First-principles data

| crystal | symmetry | functional | G [GPa] | elastic modulus [GPa] |
|---|---|---|---|---|
| hexachlorobenzene (perchlorobenzene) | - | r²SCAN+rVV10 | 7 | 17 |
| ZnInGaON2 | Cc | r2SCAN | 65 | 170 |
| ZnSc3GaAl2O10 | C2/c | r2SCAN | 82 | 212 |
| KLaPd2 | Pmmn | r2SCAN | 13 | 31 |
| chromium(III) tetraphosphate | P21/c | r²SCAN+U | 58 | 136 |
| Ba10RuO11 | Immm | r2SCAN | 37 | 97 |
| HfZrGeO6 | P321 | r2SCAN | 89 | 234 |
| LaO(O2) | Cmcm | r2SCAN | 38 | 101 |
| KAs | P212121 | r2SCAN | 9 | 23 |
| magnesium selenide | Pa-3 | r²SCAN+rVV10 | 21 | 54 |
| LiTmZrSe4 | P4122 | r2SCAN | 21 | 54 |
| GePBr | Pnma | r2SCAN | 13 | 31 |
| thortveitite-type dimanganese diphosphate | C2/m | r²SCAN+U | 53 | 139 |
| MnAlB4 | Pbam | r2SCAN | 125 | 308 |
| Ta2W6CoAl | P2/m | r2SCAN | 119 | 309 |
| Ti3Cu2CdGa6 | P4/mmm | r²SCAN+rVV10 | 72 | 180 |
| Sc4Hf11NbN16 | P4/mmm | LDA | 185 | 457 |
| Sc4NbC4I | R-3m | r2SCAN | 93 | 228 |
| Ca6Ni16Si7 | Fm-3m | r2SCAN | 67 | 172 |
| VNiP | Pnma | r2SCAN | 106 | 267 |
| TaNi6Te2 | I4mm | r2SCAN | 54 | 143 |
| CsHf2Ta5Bi | P4/nmm | r²SCAN+rVV10 | 25 | 64 |
| V8Si3Te7 | Amm2 | PBEsol | 16 | 41 |
| OsIr | Pmma | r2SCAN | 199 | 512 |